Calculated properties

An inhibitor layer of butanethiol (bound by BuSH → C4H9S* + ½ H2) on clean copper (111) surface (1.48 nm² surface unit cell) was studied in r2SCAN+rVV10 (remark: this method missed its lab check on layers' densities and losses), where its incremental reaction energy per molecule from 0 to 0.7 molecules per nm² equals -1.59 eV, its incremental reaction energy per molecule from 0.7 to 1.3 molecules per nm² equals -1.50 eV, its incremental reaction energy per molecule from 1.3 to 2 molecules per nm² equals -1.69 eV, its incremental reaction energy per molecule from 2 to 2.7 molecules per nm² equals -1.58 eV, its incremental reaction energy per molecule from 2.7 to 3.4 molecules per nm² equals -1.62 eV and its incremental reaction energy per molecule from 3.4 to 4 molecules per nm² equals -1.67 eV. An inhibitor layer of trichloro(propyl)silane (bound by Si(nPr)Cl3 + H* → SiC3H7Cl2* + HCl) on methyl-terminated amorphous SiO2 with residual OH (2.8 Si-CH3 and 1.4 OH per nm²), a model of SiOCH (1.45 nm² surface unit cell) was studied in optB88-vdW//r2SCAN+rVV10 (remark: r2SCAN+rVV10 missed its lab check on layers' densities and losses; another form might fill its gaps; one patch of a glass that a learned potential made; the slab may have a lower form; this layer may not form), where its incremental reaction energy per molecule from 0 to 0.7 molecules per nm² equals -0.88 eV and its incremental reaction energy per molecule from 0.7 to 1.4 molecules per nm² equals 0.51 eV. An ordered monolayer of the aminosilane C15H35NSi (O-H* + R-SiMe2(NMe2) → O-SiMe2R* + HNMe2, R = undecyl) on hydroxyl-terminated α-Al2O3(0001) (bridging OH, 15.3 nm⁻²) was studied in rev-vdW-DF2 (remark: not checked against measurements; a small difference, which magnifies errors), where its energy change per molecule added on taking the packing density from 2.04 to 2.56 per nm² (negative if energy is released) equals -1.3 eV and its energy change per molecule added on taking the packing density from 2.56 to 3.41 per nm² (negative if energy is released) equals 2.4 eV.